## Li7MgCu4Ge4 (P-43m)
r2SCAN+rVV10 results
bulk modulus: 71 GPa

## Sn2InFeO6 (#146)
DFT-r2SCAN results
calculated band-gap energy: 0.00 eV

## ScTeS (#71)
DFT-r2SCAN results
net magnetic moment μ: 0.00 μB per atom

## Pd2Rh2Sr5Ge4H5F (#119)
r2SCAN, from the Fermi surface results
directionally averaged Drude plasma energy: 2.39 eV